* CH$_{3}$OH* dissociating to CH$_{2}$OH* + H* on Al/Cu-terminated η2-CuAl(001) (b < c < a): rev-vdW-DF2 breaking C-H bond distance at the TS 1.53 Å, absolute value of the transition-state imaginary frequency, frozen slab 1212 cm⁻¹, net QTAIM charge on the adsorbate in the transition state -0.70 e, zero-point energy contribution to the forward activation barrier -0.19 eV
* loss of one H atom from adsorbed (CH₃)₂NNH₂ to the Ru(0001) surface, leaving CH₃N(CH₂)NH₂* and H*, at a C₂H₅ precoverage of 4.9 per nm², periodic surface cell of 1.02 square nanometres: rev-vdW-DF2 (remark: the layer has a lower arrangement that the search missed; the search may have missed a lower arrangement of the layer) breaking C-H bond distance at the TS 1.46 Å, absolute value of the transition-state imaginary frequency, frozen slab 945 cm⁻¹, net QTAIM charge on the adsorbate in the transition state -0.05 e, zero-point energy contribution to the forward activation barrier -0.14 eV
* reaction Rh(acac)(cod)* → Rh(cyclo[CH2CH2CHCHCH2CHCHCH])(acac)* + H* on Rh(211) precovered with 11.2 B per nm², 1.78 nm² cell, acac: acetylacetonate, cod: 1,5-cyclooctadiene: rev-vdW-DF2 (remark: the barrier may be far too high, as the path may not begin at the reactant's lowest pose) breaking C-H bond distance at the TS 1.36 Å, absolute value of the transition-state imaginary frequency, frozen slab 532 cm⁻¹, net QTAIM charge on the adsorbate in the transition state -0.55 e, zero-point energy contribution to the forward activation barrier -0.18 eV
* reaction Mo(C6H6)2* → Mo(cyclo[CCHCHCHCHCH])(C6H6)* + H* on Si-terminated tetragonal MoSi2(112) precovered with 19.4 Mo per nm², slab cell with a surface area of 1.65 nm²: rev-vdW-DF2 (remark: the barrier may be far too high, as the path may not begin at the reactant's lowest pose; the surface itself rearranges) breaking C-H bond distance at the TS 1.51 Å, absolute value of the transition-state imaginary frequency, frozen slab 1031 cm⁻¹, net QTAIM charge on the adsorbate in the transition state -2.10 e, zero-point energy contribution to the forward activation barrier -0.18 eV
* CH$_{3}$CH(CH$_{3}$)OH* dissociation to CH$_{3}$CH(CH$_{2}$)OH* and H* on the Ir(111) surface at a Cp precoverage of 1.9 nm⁻², slab cell with a surface area of 1.61 nm²: rev-vdW-DF2 (remark: the layer has a lower arrangement that the search missed) breaking C-H bond distance at the TS 1.47 Å, absolute value of the transition-state imaginary frequency, frozen slab 833 cm⁻¹, net QTAIM charge on the adsorbate in the transition state 0.02 e, zero-point energy contribution to the forward activation barrier -0.14 eV
* transfer of one H atom from adsorbed cyclo[C(CHCH$_{2}$)CHCHCHCH] to the surface, giving cyclo[C(CHCH$_{2}$)CCHCHCH]*, on the aluminum-terminated (100) facet of NiAl: rev-vdW-DF2 breaking C-H bond distance at the TS 1.54 Å, absolute value of the transition-state imaginary frequency, frozen slab 1350 cm⁻¹, net QTAIM charge on the adsorbate in the transition state -2.93 e, zero-point energy contribution to the forward activation barrier -0.18 eV
* the reaction chd* → cyclo[CH2CHCHCHCHCH]* + H* on Mo(110) precovered with 5.3 I per nm², 1.12 nm² cell, chd: 1,3-cyclohexadiene: rev-vdW-DF2 (remark: the layer rearranges into a higher form than its reference, and a lower one may exist) breaking C-H bond distance at the TS 1.55 Å, absolute value of the transition-state imaginary frequency, frozen slab 880 cm⁻¹, net QTAIM charge on the adsorbate in the transition state -1.14 e, zero-point energy contribution to the forward activation barrier -0.14 eV
* surface decomposition of CH$_{3}$NCH$_{2}$* to CH$_{3}$NCH* + H* on the Si termination of Mo$_{5}$Si$_{3}$(110): rev-vdW-DF2 (remark: the barrier may be too low, as DFT didn't follow the whole path) breaking C-H bond distance at the TS 1.90 Å, absolute value of the transition-state imaginary frequency, frozen slab 220 cm⁻¹, net QTAIM charge on the adsorbate in the transition state -1.11 e, zero-point energy contribution to the forward activation barrier -0.18 eV
* the reaction CH2CHCH2* → CH2CHCH* + H* on Si-terminated MnP-type RhSi(011) (axes b < a < c) precovered with 6.3 Cl per nm², 1.58 nm² cell: rev-vdW-DF2 (remark: the barrier may be too low, as DFT didn't follow the whole path) breaking C-H bond distance at the TS 1.71 Å, absolute value of the transition-state imaginary frequency, frozen slab 432 cm⁻¹, net QTAIM charge on the adsorbate in the transition state -0.58 e, zero-point energy contribution to the forward activation barrier -0.21 eV
* elementary step CH$_{2}$CN* → CHCN* + H* at the Co/Si-terminated (110) surface of CoSi$_{2}$: rev-vdW-DF2 breaking C-H bond distance at the TS 1.75 Å, absolute value of the transition-state imaginary frequency, frozen slab 735 cm⁻¹, net QTAIM charge on the adsorbate in the transition state -2.11 e, zero-point energy contribution to the forward activation barrier -0.16 eV
* CH$_{3}$CH$_{2}$CH* dissociation to CH$_{3}$CH$_{2}$C* + H* on the (110) face of Al-terminated D0₂₃ (ZrAl3-type) ZrAl$_{3}$: rev-vdW-DF2 breaking C-H bond distance at the TS 1.72 Å, absolute value of the transition-state imaginary frequency, frozen slab 913 cm⁻¹, net QTAIM charge on the adsorbate in the transition state -2.04 e, zero-point energy contribution to the forward activation barrier -0.16 eV
* cyclo[CCCH$_{2}$CHCHCHCHCH]* → cyclo[CCCH$_{2}$CCHCHCHCH]* + H* on Al/Cu-terminated θ-CuAl$_{2}$(101): rev-vdW-DF2 breaking C-H bond distance at the TS 1.74 Å, absolute value of the transition-state imaginary frequency, frozen slab 1118 cm⁻¹, net QTAIM charge on the adsorbate in the transition state -2.11 e, zero-point energy contribution to the forward activation barrier -0.21 eV
* reaction Co(acac)2* → Co(CH3C(O)CHC(CH2)O)(acac)* + H* on Co/Si-terminated CoSi(100) precovered with 2.6 N(CH3)2 per nm², 1.56 nm² cell, acac: acetylacetonate: rev-vdW-DF2 breaking C-H bond distance at the TS 1.52 Å, absolute value of the transition-state imaginary frequency, frozen slab 794 cm⁻¹, net QTAIM charge on the adsorbate in the transition state -0.59 e, zero-point energy contribution to the forward activation barrier -0.07 eV
* the reaction Ti(C6H6)2* → Ti(cyclo[CCHCHCHCHCH])(C6H6)* + H* on N/Ti-terminated TiN(100): rev-vdW-DF2 (remark: the barrier may be too low, as DFT didn't follow the whole path) breaking C-H bond distance at the TS 1.52 Å, absolute value of the transition-state imaginary frequency, frozen slab 877 cm⁻¹, net QTAIM charge on the adsorbate in the transition state -0.47 e, zero-point energy contribution to the forward activation barrier -0.14 eV
* reaction Ru(tmm)(CO)3* → Ru(CH2C(CH)CH2)(CO)3* + H* on Al-terminated RuAl(100) precovered with 16.1 H per nm², 1.61 nm² cell, tmm: trimethylenemethane: rev-vdW-DF2 breaking C-H bond distance at the TS 1.69 Å, absolute value of the transition-state imaginary frequency, frozen slab 840 cm⁻¹, net QTAIM charge on the adsorbate in the transition state -2.09 e, zero-point energy contribution to the forward activation barrier -0.21 eV
* reaction Ni(CH2CHCH2)(Cp)* → Ni(CH2CHCH)(Cp)* + H* on Ni/Si-terminated NiSi(111) precovered with 1.9 (Cp) per nm², slab cell with a surface area of 1.54 nm²: rev-vdW-DF2 breaking C-H bond distance at the TS 1.57 Å, absolute value of the transition-state imaginary frequency, frozen slab 738 cm⁻¹, net QTAIM charge on the adsorbate in the transition state -1.07 e, zero-point energy contribution to the forward activation barrier -0.15 eV
* decomposition of Ni(CH$_{2}$CHCH$_{2}$)$_{2}$* to Ni(CH$_{2}$CHCH$_{2}$)(CH$_{2}$CCH$_{2}$)* + H* over silicon-terminated NiSi$_{2}$(111) with preadsorbed chlorine (7.8 atoms/nm²), slab cell with a surface area of 1.15 nm²: rev-vdW-DF2 (remark: the surface itself rearranges; the layer rearranges into a higher form than its reference, and a lower one may exist) breaking C-H bond distance at the TS 1.77 Å, absolute value of the transition-state imaginary frequency, frozen slab 654 cm⁻¹, net QTAIM charge on the adsorbate in the transition state -0.26 e, zero-point energy contribution to the forward activation barrier -0.19 eV
* CH$_{2}$CHCHC* dissociation to CHCHCHC* + H* at the (0001) surface of cobalt: rev-vdW-DF2 breaking C-H bond distance at the TS 1.58 Å, absolute value of the transition-state imaginary frequency, frozen slab 835 cm⁻¹, net QTAIM charge on the adsorbate in the transition state -0.95 e, zero-point energy contribution to the forward activation barrier -0.15 eV